Q: What does DFT (PBE) give for orthorhombic KLi2As (Pmmn) (gap: HSE06, wavelength: 589, thickness: 500)?
A: The computed Kane energy at the minimum direct band gap is 0.81 eV.

Q: What does DFT (PBE) give for monoclinic YCCl (C2/m)?
A: The smallest principal plasma frequency is 0.23 eV, the ωp (maximum over directions) is 5.03 eV, the rms Fermi velocity is 6.70 10⁵ m/s, the product of bulk resistivity and electron mean free path is 26.0 10⁻¹⁶ Ω m², the ρλ along the best axis is 14.2 10⁻¹⁶ Ω m² and the signed spin polarisation of the current (majority +, minority −) is 0.0 %.